Calculated properties

O interstitial near the interface of SiO2 on the (0001) and (000-1) faces of 4H-SiC, model 3, interface 1, SiO2 against the Si face ((0001)) of 4H-SiC, 4.6 Å into the 4H-SiC, bonded to 1 C and 1 Si when charged 0, to 3 Si when charged -2 / hybrid DFT (HSE06) (remark: one site in one model; this method missed its lab check) / isotropic Si-29 hyperfine coupling of the atom with the most spin (charge state -1) -72.8 MHz